Simulation summary

BaGa8Sc(010) slab (C2/m, #12), t_film = 9.2 Å / MACE-MPA-0 (machine-learned potential) / surface formation energy 0.49 J/m^2
TiMo (Cmmm), (100) surface, 11.1 Å film / PBE / surface formation energy 2.44 J/m^2
IrSi2Ti(010) slab (P21/m, #11), t_film = 8.0 Å / r²SCAN (remark: doubtful: it includes the strain energy of another functional's geometry) / surface formation energy 1.37 J/m^2
ordered MgS0.75Te0.25(11-20) slab (P3m1, #156), t_film = 8.3 Å / PET-OMat-S (machine-learned potential) / surface formation energy 0.36 J/m^2
ordered Mg0.75Zn0.25O(11-20) slab (R-3m, #166), t_film = 7.6 Å / PBE / surface formation energy 1.95 J/m^2
anti-NiAs-type niobium(III) nitride(10-10) slab, t_film = 5.2 Å / PBE / surface formation energy 2.11 J/m^2
In2S2Se(100) slab (C2, #5), t_film = 4.9 Å / rVV10 (remark: doubtful: it includes the strain energy of another functional's geometry) / surface formation energy 0.45 J/m^2
wurtzite InAs (P63mc), (10-10) surface, 7.4 Å film / PBEsol+D3 / surface formation energy 0.62 J/m^2 [measured: InAs (F-43m): surface energy = 0.43 J/m² (single crystal, (110) face, indentation)]
GeNiPdSi(010) slab (Pmc21, #26), t_film = 5.9 Å / PET-OMat-S (machine-learned potential) / surface formation energy 1.37 J/m^2
half-Heusler AuScSn(110) slab (F-43m, #216), t_film = 11.5 Å / MACE-MPA-0+D3(BJ) (machine-learned potential) / surface formation energy 1.47 J/m^2
N3VW2(010) slab (Amm2, #38), t_film = 7.1 Å / PBE / surface formation energy 2.12 J/m^2
hexagonal GePd2(10-10) slab, t_film = 17.4 Å / PET-MAD-S 1.6 (machine-learned potential) / surface formation energy 1.39 J/m^2